Computed values

Cu$_2$HgC$_4$N$_4$ (space group Pmmm, orthorhombic) by r2SCAN+rVV10 → ρ 6.13 g cm⁻³, decomposition energy (negative if stable) 197 meV per atom, atomization energy per atom 5.19 eV per atom, electronic DOS g(E$_F$) 0.07 per eV per atom